Mn3Ru3In2C2 in Pmmm, orthorhombic | PBEsol (remark: not the ground state) | spin polarization around the Fermi energy: -27.31 % | highest spin magnetic moment among all atomic sites: 2.283 Bohr magnetons | total-energy difference E − E(ordered P-4m2): -10.34 meV per atom